Computed values

Within r²SCAN, the (100) surface of Ba2CdSb2 in Cmc21 (4.9 Å film) is found to have a conduction band minimum below the vacuum level of 1.28 eV.
Within HSE, the (11-20) face of ordered Mg0.25Hg0.25Zn0.5S in #160 (9.8 Å thick film) is found to have a conduction band minimum below the vacuum level of 3.62 eV.
Within TM, the (010) face of ordered Mg0.5Hg0.5S in #33 (4.1 Å thick film) is found to have a conduction band minimum below the vacuum level of 3.68 eV.
Within GGA-PBEsol, the (010) face of RbAgH2Br4 in #23 (4.0 Å thick film) is found to have a conduction band minimum below the vacuum level of 2.46 eV.
The (010) face of sodium manganese oxide NaMn3O6 in #12 (4.2 Å thick film) was studied in SOGGA, where its conduction band minimum below the vacuum level equals 4.99 eV.
Within MS-PBEl, the (010) face of strontium tantalum fluoride SrTaF7 in #11 (10.8 Å thick film) is found to have a conduction band minimum below the vacuum level of 3.62 eV.
The (110) face of ordered NaCl0.8Br0.2 in #12 (15.1 Å thick film) was studied in v2-sregTM, where its conduction band minimum below the vacuum level equals 1.95 eV.
Within HSE, the (100) face of rubidium lithium tungsten oxide RbLiWO4 in #82 (11.5 Å thick film) is found to have a conduction band minimum below the vacuum level of 1.58 eV.
The (100) face of palladium silver oxide PdAgO2 in #12 (17.2 Å thick film) was studied in MS0, where its conduction band minimum below the vacuum level equals 3.90 eV.
The (11-20) face of CaAlSiH in #156 (8.2 Å thick film) was studied in r2SCAN+rVV10, where its conduction band minimum below the vacuum level equals 3.61 eV.
The (100) surface of Ca2CrN3 in P-1 (9.4 Å film) was studied in revTPSS, where its conduction band minimum below the vacuum level equals 1.75 eV.
The (100) surface of HgZnTe2 in Pna21 (11.5 Å film) was studied in HISS, where its conduction band minimum below the vacuum level equals 3.83 eV.
Within MVS, a two-dimensional crystal of magnesium tin oxide MgSn3O4 in #12 (layer number N = 1) is found to have a conduction band minimum below the vacuum level of 2.70 eV.
A two-dimensional crystal of In2S2Se was studied in GGA-PBEsol, where its conduction band minimum below the vacuum level equals 5.87 eV.
The (010) surface of Mg2Cd2S3Se in Cm (8.2 Å film) was studied in r2SCAN+D3(BJ)-ATM, where its conduction band minimum below the vacuum level equals 3.57 eV.
A two-dimensional crystal of gamma-H4NI (number of layers: 2) was studied in r2SCAN+D3(BJ), where its conduction band minimum below the vacuum level equals 2.40 eV.